DFT results

When In2Al2AsSb3 [R3m] is calculated with DFT (PBEsol), the volume per atom is 30.1 Å^3/atom.
We ran vdW-DF3-opt1 on InGa₃PSbAs₂ [Pmm2] and found that its volume per atom is 25.0 Å^3/atom.
When As2GaN3 [P3m1] is calculated with DFT (PBEsol), the volume per atom is 15.7 Å^3/atom.
When strontium ruthenium oxide (SrRu₂O₆) [P3̄1m] is calculated with DFT-LDA, the volume per atom is 12.9 Å^3/atom.
We ran DFT (PBEsol) on Cd₃Zn₂Se₃STe [Cm] and found that its volume per atom is 25.9 Å^3/atom.
We ran r2SCAN+D3(BJ)-ATM on intermetallic Sc₂ZrIn [P4/mmm] (biaxially strained by -2% in the (001) plane) and found that its volume per atom is 22.6 Å^3/atom.
When NbP2 [C2/m] (+1.2% uniaxial strain along [010]) is calculated with r2SCAN meta-GGA, the volume per atom is 16.2 Å^3/atom.
When CsKBrI [R3m] (+1% uniaxial deformation along [0001]) is calculated with PET-OMat-S (machine-learned potential), the volume per atom is 48.5 Å^3/atom.
We ran DFT (PBEsol) on CaLaPt4 [F-43m] and found that its volume per atom is 18.9 Å^3/atom.
We ran HSEsol+SOC on Ca2SbN3 [C2/c] and found that its volume per atom is 15.5 Å^3/atom.
When Sr₂STe [P4/mmm] is calculated with r2SCAN meta-GGA, the volume per atom is 33.0 Å^3/atom.
We ran DFT (PBEsol) on In4GaAs5 [Imm2] and found that its volume per atom is 27.0 Å^3/atom.